HSE run on YScGaN3 in P3m1, -3.6% biaxial strain in the (0001) plane, other dimensions held finished: theoretical band gap = 1.67 eV
GGA-PBE run on molybdenum cobalt boride (Mo3Co3B) in #227 finished: maximum site-projected spin moment = 0.920 Bohr magnetons
LDA run on manganese copper arsenide (Mn3CuAs2) in #99, +3.6% uniaxial strain along [110], other dimensions held finished: density of electronic states g(E) within roughly 0.2 eV on either side of the Fermi level = 0.692 states/eV per atom, spin polarization near EF = -18.06 %, maximum site-projected spin moment = 3.546 Bohr magnetons
PBE+D3 run on ordered AlSe0.5S0.5 in #187 (remark: without LO-TO splitting) finished: highest optical phonon frequency at Γ = 485 1/cm
MACE-MPA-0 (machine-learned potential) run on titanium scandium oxide (TiScO3) in #161 finished: formation energy = -3.31 eV per atom
MACE-MPA-0 (machine-learned potential) run on PdNiGeSi in #6, +2.4% uniaxial strain along [100] finished: average volume per atom = 14.2 Å3/atom
GGA-PBE run on TiMoS2Se2 in #187 (remark: doubtful: it includes the strain energy of another functional's geometry) finished: formation energy = -0.91 eV per atom
WC run on osmium carbide (OsC2) in #59 (remark: doubtful: it includes the strain energy of another functional's geometry) finished: formation energy = 1.01 eV per atom
GGA-PBEsol run on Ti6Ni16Ge7 in Fm-3m, +3.6% biaxial strain in the (110) plane finished: mass density = 7.766 g/cm³, mean nearest-neighbour distance = 2.387 Å, d_min(Ti–first shell) = 2.584 Å, d_max from Ti to its first coordination shell = 3.474 Å, strain perpendicular to the (110) plane = -3.043 %
GGA-PBE run on thulium iron carbide (TmFe2C2) in #70 finished: cell length a = 5.938 Å, lattice constant b = 8.328 Å, unit cell dimension c = 8.904 Å
MACE-MPA-0 (machine-learned potential) run on strontium barium rhodium oxide (SrBaRhO4) in #107 finished: elastic stiffness constant C44 = 38.86 GPa
WC run on mercury manganese telluride (HgMnTe2) in #8 finished: maximum site-projected spin moment = 4.098 Bohr magnetons